At the r2SCAN meta-GGA level, Zr5TiN6 (Cmcm) shows a mass density of 6.95 g/cm³, an energy relative to competing phases of 46 meV per atom, an energy of cohesion of 7.06 eV per atom and a Fermi-level density of states of 0.10 per eV per atom.
According to r2SCAN meta-GGA, rhombohedral Cu12VAs3S16 (R3c) has a mass density of 4.45 g/cm³, an energy relative to competing phases of 22 meV per atom and an energy of cohesion of 3.74 eV per atom.
At the r2SCAN meta-GGA level, rhombohedral silver rhodanide (R3m) shows a mass density of 3.03 g/cm³, an energy relative to competing phases of 294 meV per atom and an energy of cohesion of 4.32 eV per atom. Experiment gives AgSCN (C2/c) a density of 3.746 g/cm³.
According to r2SCAN meta-GGA, monoclinic TiNb5C5 (Cm) has a mass density of 7.18 g/cm³, an energy relative to competing phases of -23 meV per atom, an energy of cohesion of 7.58 eV per atom and a Fermi-level density of states of 0.30 per eV per atom.
According to r²SCAN+U, orthorhombic terbium manganite has a mass density of 7.60 g/cm³ and an energy relative to competing phases of -37 meV per atom.
According to r2SCAN meta-GGA, orthorhombic NaIrGe (Pnma) has a mass density of 9.16 g/cm³, an energy relative to competing phases of 101 meV per atom, an energy of cohesion of 4.35 eV per atom and a Fermi-level density of states of 0.28 per eV per atom.
At the r2SCAN meta-GGA level, monoclinic aluminium niobate (C2/m) shows a mass density of 4.33 g/cm³, an energy relative to competing phases of -27 meV per atom and an energy of cohesion of 6.66 eV per atom.
At the r²SCAN+rVV10 level, monoclinic Sc3InS6 (C2/c) shows a mass density of 3.42 g/cm³, an energy relative to competing phases of 27 meV per atom and an energy of cohesion of 5.20 eV per atom.
According to r2SCAN meta-GGA, HfMnSb2 (P-3m1) has a mass density of 8.45 g/cm³, an energy relative to competing phases of -13 meV per atom, an energy of cohesion of 4.11 eV per atom and a Fermi-level density of states of 0.38 per eV per atom.
At the HSE06 hybrid DFT level, Gd7BiNi8O16 (C2/m) shows a mass density of 6.51 g/cm³ and an energy relative to competing phases of 186 meV per atom.
At the r2SCAN meta-GGA level, orthorhombic ZrCrSi (Pnma) (NSP calculation) shows a mass density of 6.14 g/cm³, an energy of cohesion of 5.15 eV per atom and a Fermi-level density of states of 0.506 per eV per atom.
At the DFT (PBEsol) level, orthorhombic Nb12InSn3 (Pmmm) shows a mass density of 9.05 g/cm³, an energy relative to competing phases of 10 meV per atom and a Fermi-level density of states of 1.67 per eV per atom.
According to r²SCAN+rVV10, Nd2InTe (Cmcm) has a mass density of 7.06 g/cm³, an energy relative to competing phases of -11 meV per atom and a Fermi-level density of states of 0.51 per eV per atom.
At the r²SCAN+rVV10 level, ZnHf6N3 (P21/m) shows a mass density of 12.96 g/cm³, an energy relative to competing phases of 94 meV per atom, an energy of cohesion of 6.87 eV per atom and a Fermi-level density of states of 0.44 per eV per atom.
According to r2SCAN meta-GGA, tetragonal TaNi2Al5 (I4/mmm) has a mass density of 6.55 g/cm³, an energy relative to competing phases of 48 meV per atom, an energy of cohesion of 4.90 eV per atom and a Fermi-level density of states of 0.29 per eV per atom.
At the r2SCAN meta-GGA level, NaAg2CuTe2 (C2/m) shows a mass density of 6.18 g/cm³, an energy relative to competing phases of 34 meV per atom and an energy of cohesion of 2.88 eV per atom.
At the r2SCAN meta-GGA level, orthorhombic HfTi2O6 (Pbcn) shows a mass density of 6.55 g/cm³, an energy relative to competing phases of 9 meV per atom and an energy of cohesion of 7.12 eV per atom.
According to r2SCAN meta-GGA, tetragonal CuCdGaS3 (I-42d) has a mass density of 4.58 g/cm³, an energy relative to competing phases of 24 meV per atom and an energy of cohesion of 3.49 eV per atom.
At the r²SCAN+rVV10 level, orthorhombic La5Si2Bi2 (Cmce) shows a mass density of 6.97 g/cm³, an energy relative to competing phases of 16 meV per atom, an energy of cohesion of 4.96 eV per atom and a Fermi-level density of states of 0.69 per eV per atom.
According to r²SCAN+rVV10, rhombohedral BiGeTe3 (R-3) has a mass density of 6.48 g/cm³, an energy relative to competing phases of -30 meV per atom and an energy of cohesion of 2.99 eV per atom.
According to PBE0, cubic BeTi8Sn7F48 (Fm-3m) has a mass density of 3.01 g/cm³ and an energy relative to competing phases of 65 meV per atom.
At the B3LYP level, rhombohedral TiZn8In7P8S8 (R3m) shows a mass density of 4.08 g/cm³ and an energy relative to competing phases of 79 meV per atom.
According to r2SCAN meta-GGA, triclinic AuSn8W7O32 (P1) has a mass density of 7.41 g/cm³, an energy relative to competing phases of 168 meV per atom and an energy of cohesion of 5.51 eV per atom.
According to r2SCAN meta-GGA, tetragonal Ti2MoAu (P4/mmm) has a mass density of 9.93 g/cm³, an energy relative to competing phases of -35 meV per atom, an energy of cohesion of 4.96 eV per atom and a Fermi-level density of states of 0.79 per eV per atom.
At the r²SCAN+D4 level, tetragonal zinc telluride (P4/nmm) shows a mass density of 5.72 g/cm³ and an energy relative to competing phases of 146 meV per atom. Measurements on ZnTe (cubic, F-43m) find a density of 5.636 g/cm³ (single crystal, 298 K).
At the r2SCAN meta-GGA level, wurtsalt ZnZrN2 shows a mass density of 6.23 g/cm³, an energy relative to competing phases of -57 meV per atom and an energy of cohesion of 5.30 eV per atom.
According to r2SCAN meta-GGA, orthorhombic ThCoSi2 (Cmcm) has a mass density of 8.39 g/cm³, an energy relative to competing phases of -23 meV per atom, an energy of cohesion of 5.77 eV per atom and a Fermi-level density of states of 0.50 per eV per atom.
At the r2SCAN meta-GGA level, trigonal SrHf15Ti16Al16 (P-3m1) shows a mass density of 7.43 g/cm³, an energy relative to competing phases of 83 meV per atom, an energy of cohesion of 5.06 eV per atom and a Fermi-level density of states of 0.73 per eV per atom.
At the r2SCAN meta-GGA level, orthorhombic SrZn (Pnma) shows a mass density of 4.04 g/cm³ and an energy of cohesion of 1.83 eV per atom.
At the r2SCAN meta-GGA level, NaSn3P3 (Pmc21) shows a mass density of 4.16 g/cm³, an energy relative to competing phases of 3 meV per atom and an energy of cohesion of 3.21 eV per atom.
At the r2SCAN meta-GGA level, tetragonal Tc2FeRh (I-4m2) shows a mass density of 10.85 g/cm³, an energy relative to competing phases of 198 meV per atom, an energy of cohesion of 5.62 eV per atom and a Fermi-level density of states of 0.92 per eV per atom.
At the rev-vdW-DF2 level, rhombohedral NbSeS (R3m) shows a mass density of 5.46 g/cm³, an energy relative to competing phases of 30 meV per atom and a Fermi-level density of states of 0.96 per eV per atom.